Crystal & Symmetry & Case & Method & Remark & Result \\
\hline
SiSn & P63mc & +2% biaxial strain in the (0001) plane & PBEsol & - & E(ε) − E(0) 9.009 meV atom⁻¹; mean in-plane stress σ∥ (positive = tensile) 2.522 GPa \\
NaSbSe2 & R-3m & -1.5% biaxial strain in the (11-20) plane & r2SCAN & without LO-TO splitting & highest optical phonon frequency at Γ 195 cm-1 \\